At the PBEsol level, Ta substituting for Mn in Ge2MnSe4 (R-3m) (1 in 4) (remark: doubtful: it includes the strain energy of another functional's geometry) shows a substitution energy of -0.28 eV. At the PET-OMat-S (machine-learned potential) level, Nb substituting for Ta in ScTaRuFe (F-43m) (1 in 8) shows a substitution energy of 0.33 eV.